Computed values

1. NaLiTaNbS6 (space group R3): GGA-PBEsol (remark: doubtful) mean electron effective mass 0.49 m_e
2. (001) monoclinic Ni2BaAs2 surface (space group C2/m), slab thickness = 11.7 Å: GGA-PBEsol work function 4.23 eV